Calculated properties

Formula & Symmetry & Theory & Result \\
\hline
Cu4ZnAl3 & Pmma, orthorhombic & r2SCAN & first-neighbor distance r(Cu–Al) 2.55 Å; first-neighbor distance r(Cu–Zn) 2.58 Å \\
RbHg2VBr8 & P-1, triclinic & r²SCAN+rVV10 & first-neighbor distance r(V–Br) 2.48 Å; first-neighbor distance r(Hg–Br) 2.56 Å; first-neighbor distance r(Rb–Br) 3.34 Å \\
SrCe4S8 & C2/m, monoclinic & r²SCAN+rVV10 & first-neighbor distance r(Ce–S) 2.71 Å; first-neighbor distance r(Sr–S) 2.99 Å \\
Y6Ag2Zn & Immm & r2SCAN & minimum Ag–Ag interatomic distance 2.69 Å; first-neighbor distance r(Y–Ag) 2.93 Å; first-neighbor distance r(Y–Zn) 3.11 Å \\